Calculated properties

crystal  system  method  remark  result
IrGa/O-terminated diamond(100) Schottky contact  -  r2SCAN with HSE06 band edges  this method failed its lab check  electron Schottky barrier 3.23 eV; hole Schottky barrier 2.06 eV
R3m MoS₂(0001) with a Pm3̄m TmIn₃(111) overlayer  -  r2SCAN+rVV10 with HSE06 band edges  this method failed a lab check: a barrier's change between two metals on one substrate; 4f levels left out  electron Schottky barrier 0.37 eV; hole Schottky barrier 1.04 eV
Pm3̄m K₃AuO(110) with an Im3̄m Fe(110) overlayer  -  r2SCAN+rVV10 with HSE06 band edges  this method failed a lab check: a barrier's change between two metals on one substrate  electron Schottky barrier 0.79 eV; hole Schottky barrier 0.62 eV
K/ZnSe(110) Schottky contact  -  r2SCAN with HSE06 band edges  this method failed a lab check: a barrier's change between two contacts on one III–V crystal; this method failed a lab check: a barrier's change between two nitrides or other such compounds on Si or Ge  electron Schottky barrier -0.17 eV; hole Schottky barrier 2.46 eV
Si(001)/MoSi₂(110) heterointerface with N atoms occupying Si sites  sheet concentration of 1.12×10¹⁴ atoms/cm²  r2SCAN  another sort of site lies lower; an idealized interface; this method failed its lab check  n-type SBH 0.60 eV; p-type Schottky barrier height 0.18 eV
P2₁/c La₂Si₂O₇(001) with a P4/mmm MnIr(101) overlayer  -  r2SCAN+rVV10 with HSE06 band edges  this method failed a lab check: a barrier's change between two metals on one substrate  electron Schottky barrier 3.05 eV; hole Schottky barrier 3.90 eV
GeSiO₄ gate dielectric on GaN  -  r2SCAN with hybrid band edges  a learned potential made the glass; this method failed a lab check: barrier for electrons  ΔEc (GeSiO₄ minus GaN) 2.075 eV
Nb₃Sb/AlGaN₂(0001) Schottky contact  -  r2SCAN with HSE06 band edges  this method failed its lab check  electron Schottky barrier 1.58 eV; hole Schottky barrier 2.60 eV
LaZn/diamond(100) Schottky contact  -  r2SCAN with HSE06 band edges  this method failed its lab check  electron Schottky barrier 4.55 eV; hole Schottky barrier 0.74 eV
GdB₆/Ge(100) Schottky contact  -  r2SCAN with HSE06 band edges  this method failed its lab check; 4f levels left out  electron Schottky barrier 0.45 eV; hole Schottky barrier 0.20 eV
Ru₂Si/c-BN(110) Schottky contact  -  r2SCAN with HSE06 band edges  this method failed its lab check  electron Schottky barrier 3.05 eV; hole Schottky barrier 2.73 eV
film of Sb(0001) on HfO₂(110) (polar orthorhombic hafnia structure)  -  r2SCAN+rVV10 with HSE06 band edges  -  electron Schottky barrier 3.43 eV
I4̄2d AgInSe₂(103) with a P6₃/mmc Ti(101̄1) overlayer  -  r2SCAN+rVV10 with HSE06 band edges  this method failed a lab check: a barrier's change between two metals on one substrate  electron Schottky barrier 0.00 eV; hole Schottky barrier 0.89 eV
NbN/AlN(0001̄) Schottky contact  -  r2SCAN with HSE06 band edges  this method failed its lab check  electron Schottky barrier 1.33 eV; hole Schottky barrier 4.28 eV
Co(0001) on BaSO4(001) (baryte structure)  -  r2SCAN+rVV10 with HSE06 band edges  -  electron Schottky barrier 4.00 eV
P4/nmm NdSF(001) with a Pm3̄m LaZn(100) overlayer  -  r2SCAN+rVV10 with HSE06 band edges  this method failed a lab check: a barrier's change between two metals on one substrate; 4f levels left out  electron Schottky barrier -0.39 eV; hole Schottky barrier 2.45 eV